DFT results

compound; symmetry; theory; result
Fe5Co2Pt; R3m; r2SCAN; "D_calc 10.09 g/cm^3; mean nearest-neighbour (NN) spacing 2.433 Å; a 4.089 Å; length of lattice vector c 20.19 Å; Pt-site bond length averaged over the 8 nearest neighbours 2.553 Å"
CoTeBr; P21/m; r2SCAN+rVV10; "D_calc 6.374 g/cm^3; mean nearest-neighbour (NN) spacing 2.499 Å; a 5.985 Å; unit cell dimension b 3.601 Å; length of lattice vector c 6.441 Å; β (conventional cell) 90.71 deg"
BaSc2SnO6; P4/mmm; r2SCAN; "D_calc 5.376 g/cm^3; mean nearest-neighbour (NN) spacing 2.186 Å; a 4.097 Å; length of lattice vector c 8.134 Å; Sc-site bond length averaged over the 6 nearest neighbours 2.051 Å"
RhRu7; Fm-3m; PBEsol; "D_calc 12.59 g/cm^3; mean nearest-neighbour (NN) spacing 2.664 Å; a 7.534 Å; Ru-site bond length averaged over the 12 nearest neighbours 2.664 Å"